Simulation summary

| Crystal | Symmetry | Functional | Shear modulus [GPa] | Young's modulus [GPa] |
|---|---|---|---|---|
| cubic Co2NbZn | Fm-3m | DFT-r2SCAN | 99 | 250 |
| NbVNi2Sn2 | P63/mmc | DFT-r2SCAN | 76 | 197 |
| hexagonal AsBHf6Sn | P-6 | DFT-r2SCAN | 91 | 225 |
| HoRu3B2 | P6/mmm | DFT-PBE | 107.7 | 279 |
| tetragonal BeHIrLa | P4/nmm | DFT-r2SCAN | 21 | 58 |
| monoclinic B2IrOsYb | C2/c | DFT-r2SCAN | 57 | 156 |
| L10 IrV | - | DFT-r2SCAN | 137 | 352 |
| cubic Pb2Pt | Fm-3m | DFT-r2SCAN | 16 | 44 |